DFT results

When MnVFe10 (C2/m, monoclinic) is calculated with PBEsol (remark: doubtful), the average bond length from Mn to its 8 closest atoms is 2.424 Å and the average bond length from V to its 8 closest atoms is 2.428 Å.